vdW-DF2 predicts that MnFe3PtNi in Pm (remark: doubtful: it includes the strain energy of another functional's geometry) has an E_f of 0.2 eV per atom.
DFT-PBEsol predicts that Al4FeCr3 in No. 123 (remark: not the ground state) has a magnetization M of 1.1 μB per atom.
hybrid DFT (HSE06) predicts that AuCuLaGe2 in No. 119 has a bulk elastic modulus of 99 GPa.
MACE-MPA-0 (machine-learned potential) predicts that PtO2 in Pa-3 (+2.4% biaxial strain in the (111) plane) has a strain energy of 13.60 meV/atom and a mean biaxial stress (tension positive) of 8.437 GPa.
hybrid DFT (HSE06) predicts that Ta2VSiC4 in P3m1 (on the lattice of Ta2NbSiC4) has a near-Fermi-level density of states (DOS, window half-width ≈ 0.2 eV) of 0.381 states/eV per atom.
B3PW91 predicts that HfK2HF5 in No. 38 (under an applied pressure of 4 GPa) has a calculated direct band gap of 7.300 eV and a median optical transition energy E_med of 14.30 eV.
PET-OMat-S (machine-learned potential) predicts that NbCrBa2O6 in No. 225 (remark: not the ground state) has an isotropic shear modulus μ (Hill approximation) of 94.22 GPa, a VRH-averaged elastic modulus E of 233.8 GPa, an elastic constant C11 of 268.7 GPa, an elastic constant C12 of 90.76 GPa, an elastic constant C44 of 97.89 GPa and a polycrystalline Poisson's ratio ν (Hill average) of 0.240.
hybrid DFT (HSE06) predicts that InBi2S4I in No. 12 ((001)-plane biaxial strain: -3%) has a calculated direct band gap of 2.165 eV.
hybrid DFT (HSE06) predicts that In3Ga4P6As in R3m (+2% biaxial strain in the (0001) plane) has a relative change in the (0001) interplanar spacing of -1.020 %.
GAM gives A-type dysprosium oxide (cell parameters taken from Pm2O3) (remark: doubtful: the cell isn't fully relaxed) a magnetization M of 2.0 μB per atom.
r²SCAN+D3(BJ) predicts that ordered TiSSe0.75Te0.25 in No. 156 has a near-Fermi-level density of states (DOS, window half-width ≈ 0.4 eV) of 0.341 states/eV per atom.
DFT (r2SCAN) predicts that In7Te in No. 225 (uniaxial strain ε = +1.6% along [111]) (remark: doubtful: the k-mesh, or the interpolation on it, may be too coarse) has an a of 9.645 Å, a crystal density of 6.897 g/cm^3, a mean nearest-neighbour (NN) spacing of 3.387 Å, a minimum distance from Te to its nearest neighbors of 3.387 Å, a distance from Te to its farthest first-shell neighbor of 3.432 Å and an average strain perpendicular to the loading direction of -0.376 %.